First-principles data

According to LAK with a full core hole on r2SCAN geometries, an O atom (neighbours Ga at 1.98 Å (which has 5 O), In at 2.08 Å (4 O), In at 2.16 Å (6 O), In at 2.32 Å (7 O); 4.0 Å from the defect) at an O vacancy (charge +2; the missing O was bonded to 1 In, 2 Ga and 1 Zn; nearest metals Ga at 2.2 Å, Ga at 2.2 Å, In at 2.3 Å, Zn at 2.7 Å and In at 3.3 Å) in amorphous InGaZnO4 (remark: such values missed their lab check; a learned potential made the glass) has a ΔE$_{onset}$ (O K-edge XAS, relative to the same atom without the defect) of 0.15 eV and an O K-edge XAS centroid shift vs. the same atom in the defect-free structure of 0.12 eV.